formula  symmetry  system  functional  remark  result
Hi• bound to lattice nitrogen at the (11-20) 180° domain boundary of wurtzite AlN  -  armchair-type IDB, defect with net charge +1e, defect coverage of one per 107 Å², planar wall displacement  r²SCAN+rVV10  not checked against measurements; the defect partly reverses its neighbours; uncorrected for its images' field, which can attract the wall  ΔE‡ of the domain-wall step through the defect, easier direction 2.313 eV; energy barrier for the domain wall to step through the defect in the harder direction 2.313 eV; overall DW propagation barrier across the defect site (easier direction) 2.523 eV; overall energy barrier for the domain wall to pass the defect, harder direction 2.524 eV
amorphous Al2O3 with 7.2 OH per 100 Å² of surface  -  reaction O-H* + GaCl3 → O-GaCl2* + HCl, 1.11 nm² surface unit cell  rev-vdW-DF2//r²SCAN+rVV10  r2SCAN+rVV10 missed its lab check on barriers; includes a surface proton's move; one patch of a glass that a learned potential made; other bonds change too; the saddle covers only part of the step; the slab has a lower form  activation energy from the adsorbed state 1.21 eV
(001)-oriented anatase TiO2 after surface hydroxylation (4.7 × 10¹⁴ terminal OH groups/cm²)  -  surface O atom (bonded to 2 Ti; 0.9 Å below the surface's top heavy atom; one of 6 alike)  r²SCAN+rVV10  the real surface's full reconstruction is left out  O-Ti bond length (min) 1.80 angstrom; largest bonded O–Ti distance 1.82 angstrom
SnO2 (P42/mnm) heavily doped with Mo to 1.7×10²¹ cm⁻³ (6.25% substitution of Sn)  -  neutral dopants on a regular lattice, r2SCAN cell of the dopant-free crystal, SOC off  HSE06 on r²SCAN geometries  not checked against measurements  theoretical host bandgap before doping 2.827 eV
GaN (gallium(III) nitride)  -  Ga antisite on the N site, net magnetization 0 μB (q = +4), 1 μB (q = +3)  DFT-r2SCAN  one charge is never the lowest (negative U)  configuration coordinate displacement ΔQ for the +4/+3 transition 2.61 amu^½ Å; largest atom displacement on changing charge state, +4/+3 0.16 angstrom
free-standing (-111) slab of monoclinic (P21/c) Hf0.5Zr0.5O2 with 2 cation layers  -  bare, with alternating planes of hafnium and zirconium  LDA on r²SCAN+rVV10 geometries  not checked against measurements  surface formation energy (mean of both faces) 1.31 J m-2; energy measured from that of the bulk P21/c monoclinic structure 900.4 meV per cation; absolute difference in E_vac between the top and bottom surfaces 0.06 eV
a free-standing (111) film of 3 cation layers cut from polar orthorhombic (Pca21) HfO2  -  polar axis c, in-plane lattice relaxed, with areas as cut, bare  one-shot HSE06 on r²SCAN+rVV10 orbitals and geometries  not checked against measurements; includes the effect of the field from its faces' net charge  slab energy in excess of the bulk crystal divided by the total area of both surfaces 1.226 J m-2; energy measured from that of the bulk P21/c monoclinic structure 644.6 meV per cation
zinc-blende Si0.5Ge0.5  -  P dopant on a Ge site neighboring a Si vacancy, an ordered alloy, charge -1, spin 1, about C3v symmetry, nucleus: Si with 4 Ge at 2.40 to 2.41 Å, 2.41 Å from the atom with the most spin, mean of 3 alike  r²SCAN on HSE06 geometries  the ground state is unsure  Voronoi spin population of the atom 0.026 electrons
an O vacancy with added 2 F near the interface of amorphous SiO2 on amorphous InGaZnO4 (model 2)  -  3.2 Å into the amorphous InGaZnO4 from interface 1  DFT-r2SCAN  one site in one model; a nearby site is lower; a lower state of another sort isn't counted; a lower structure may be missing; includes a wider rearrangement of the stack; not checked against measurements  energy change on passivation, atoms exchanged with F2 molecules, Fermi level at midgap of amorphous InGaZnO4 (negative if exothermic) -7.20 eV; E_pass for passivation with 2 HF molecules and H2 evolution, negative if exothermic, EF = midgap of amorphous InGaZnO4 -1.57 eV
Si(100)-(2×1) with one Si–NH2 and one Si–H per dimer and all Si–NH2 sites along the same edge of the row  -  reaction aniline → NHPh* + H* (by N-H scission, opening one of the surface's Si-Si bonds), A = 1.18 nm², P = 10 Pa  transition-state theory on ωB97M-V//r²SCAN+rVV10  r2SCAN+rVV10 missed its lab check on sticking probabilities; the product can fall back, so it assumes a further step that takes 1 s; the saddle covers only part of the step  common logarithm of the net per-site reaction rate in s⁻¹ at 150 °C, competition from other reactions ignored -8.6; common logarithm of the net per-site reaction rate in s⁻¹ at 250 °C, competition from other reactions ignored -7.3; common logarithm of the net per-site reaction rate in s⁻¹ at 350 °C, competition from other reactions ignored -6.7; common logarithm of the net per-site reaction rate in s⁻¹ at 450 °C, competition from other reactions ignored -7.4
ZnO (zinc(II) oxide)  -  B at an interstitial site, at the lowest point of the migration energy curve  DFT-HSE06  not checked against measurements  P_min (q = +3, EF at VBM), lowest principal value of the elastic dipole tensor Pij (P > 0 for expansion) 24.5 eV; middle principal elastic dipole moment at charge +3, Fermi level at VBM (sign convention: positive expands the crystal) 25.9 eV; largest principal value of the elastic dipole tensor in charge state +3 with the Fermi level at the VBM (positive for lattice expansion) 25.9 eV
oxygen vacancy in an Mo(110)/m-HfO2(010)/Mo(110) electrode stack  -  interface #1, 8.7 Å from the electrode's outermost atomic layer, in the monoclinic phase of HfO2, CN = 3 (Hf), 9.4×10¹³/cm²  LAK  one site in one model  defect charge state with EF aligned to the electrode Fermi level 0.00 e; defect-induced gain in Bader electrons of the electrode 0.01
an N vacancy near the interface of Si4O5N2 on Si(001)  -  1.0 Å into the amorphous Si4O5N2 from interface 2, at a site bonded to 3 Si  DFT-HSE06  one site in one model; the defect moves or rebonds away from this site; this method missed its lab check  U_eff (q = 0) 0.78 eV
amorphous Ta45Al30C25  -  melt-quenched  r²SCAN on PBEsol geometries  some light atoms bonded to each other; a learned potential made the glass  approximate Ta contribution to the projected density of states at the Fermi level 89 %; approximate Al contribution to the projected density of states at the Fermi level 5 %; approximate C contribution to the projected density of states at the Fermi level 6 %
non-crystalline MgSiO3  -  reaction Si-O + NH3 → Si-NH2 + H-O of one molecule with one Si-O bond, at one 1.65 Å bond between the attacked Si (bonded to 4 O) and the leaving O (bonded to 1 Si and 2 Mg, at 93° and 113° to the bond), selected for its low transition state  PBE0-D3(BJ) on r²SCAN+rVV10 geometries  a learned potential made the glass; the highest of 2 saddles  theoretical Eg (Γ point, TS) 6.34 eV
Ti on Te's site in free-standing monolayer 2H-MoTe2  -  -  DFT-HSE06  -  most stable charge state for EF at midgap 0.00 e; maximum stable defect charge q_max 1 e; most negative stable charge state -1 e
inward diffusion of H at the Al-terminated Al3Ti(110) surface  -  1.4 H atoms/nm², from its most stable site up to 2.15 Å deep to that 2.15 to 4.3 Å deep, no tunneling  rev-vdW-DF2 + harmonic transition-state theory  not checked against measurements  log₁₀(k/s⁻¹) at 200 °C 10.9; log₁₀(k/s⁻¹) at 300 °C 11.2; log₁₀(k/s⁻¹) at 400 °C 11.5
amorphous InGaZnO4  -  O atom (bonded to 2 In, 1 Ga and 1 Zn; 3.29 Å from the defect) at an O vacancy holding two H (charge 0; as two H on metals; the missing O was bonded to 2 In, 1 Ga and 1 Zn; nearest metals Ga at 2.1 Å, In at 2.2 Å, Zn at 2.3 Å, In at 2.5 Å and Zn at 3.2 Å)  HSE06 on r²SCAN geometries  such values missed their lab check; a learned potential made the glass  ¹⁷O quadrupole coupling constant (C_Q) 4.19 MHz
GaAs (gallium(III) arsenide)  -  Ga antisite on the As site, charge +1, spin 3/2, about Td symmetry, nucleus: Ga with 4 Ga at 2.56 to 2.59 Å, part of the defect and with the most spin  DFT-HSE06  the ground state is unsure; the isotropic part lacks core polarization  ⁶⁹Ga isotropic hyperfine coupling -119 MHz; b(⁶⁹Ga) (axial hf term, A∥ = a + 2b) 0.00 MHz
the gas-phase reaction IrHF4 → IrF3 + HF  -  -  transition-state theory on PBE0-D3(BJ)  not checked against measurements; spin-orbit coupling is treated only roughly; a ground state's spin is unsure  decadic logarithm of k∞ in s⁻¹ at a temperature of 200 °C 6.1; decadic logarithm of k∞ in s⁻¹ at a temperature of 300 °C 7.5; decadic logarithm of k∞ in s⁻¹ at a temperature of 400 °C 8.4
interstitial H atom close to the interface between SiO2 and Si(001) (model no. 2)  -  5.3 Å inside a-SiO2 from interface 1, coordinated by 1 O (q = +1) or 1 Si (q = -1)  DFT-HSE06  one site in one model  net spin moment of the cell at charge 0 1 Bohr magnetons; IAO charge on the hydrogen atom (q = 0) 0.01 e; largest atomic Hirshfeld spin population, on H, charge state 0 0.84 Bohr magnetons
α-cristobalite SiO2(101) with 4.9 single silanols per nm²  -  reaction O-GaEt2* + H2O → O-GaEt(OH)* + C2H6 (co-reactant's ligand exchange; following O-H* + GaEt3 → O-GaEt2* + C2H6; the grafted Ga is bonded to one O and one OH of the surface), 1.63 nm² cell  r²SCAN+rVV10  -  d(Ga–O) at the TS (bond formed) 1.95 angstrom; d(H–O) at the TS (bond formed) 1.42 angstrom; d(H–C) at the TS (bond formed) 1.38 angstrom; transition-state interatomic distance of the O–H bond broken in the reaction, smaller of two values 1.05 angstrom; transition-state interatomic distance of the O–H bond broken in the reaction, larger of two values 1.29 angstrom; d(Ga–C) at the TS (bond cleaved) 2.15 angstrom
B4C (boron carbide)  Cm  W at an interstitial site  G0W0 from r²SCAN + r²SCAN relaxation energies  a lower state may be missing; spin-orbit coupling matters here, and is left out; less sure for a partly filled d or f shell; the host's gap may be too narrow; not converged with the cell's size; not checked against measurements  (0/-) thermodynamic transition level above the valence band edge 2.73 eV; (-/2-) thermodynamic transition level above the valence band edge 3.26 eV
aqueous reaction HF + H14Si9 (SMILES [SiH2]1[SiH]2[SiH2][SiH]3[SiH2][SiH]1[SiH2][SiH]3[SiH2]2) → H15FSi9 (SMILES F[SiH]1[SiH2][SiH]2[SiH2][SiH2][SiH2][SiH]([SiH2]1)[SiH2]2)  -  purely implicit solvation in pure water, undissociated molecules at 1 M  r²SCAN-D4/SMD//B3LYP-D4  checked against only a few measurements; the continuum hydrates HF too weakly  Gibbs free energy of reaction at 25 °C -69.7 kJ mol⁻¹